r²SCAN-D4//ωB97X-D3(BJ) run on gaseous TiF4(py), name: tetrafluoro(pyridine)titanium (remark: not checked against measurements; this method's vertical and adiabatic electronic energies are in an impossible order, so at least one is poor) finished: vertical electron affinity EA_v = 0.82 eV, adiabatic EA (anion relaxes to weakly associated fragments) = 0.70 eV
CCSD(T)//ωB97X-D3(BJ) run on gaseous AuCl(PH3), name: chloro(phosphine)gold (remark: not checked against measurements; this method's vertical and adiabatic electronic energies are in an impossible order, so at least one is poor) finished: vertical electron affinity EA_v = 0.36 eV
CCSD(T)//ωB97X-D3(BJ) run on gaseous Ni(CO)2(CNMe), name: dicarbonyl(methyl isocyanide)nickel (remark: not checked against measurements) finished: vertical electron affinity EA_v = 0.13 eV, adiabatic electron affinity (AEA) = 0.57 eV, vertical photodetachment energy of the anion = 1.04 eV
PBE0-D3(BJ)//ωB97X-D3(BJ) run on gaseous Fe(CO)3(PF3), name: tricarbonyl(trifluorophosphine)iron (remark: not checked against measurements; the double hybrid and the other functionals disagree; a ground state's spin is unsure) finished: vertical electron affinity EA_v = 1.64 eV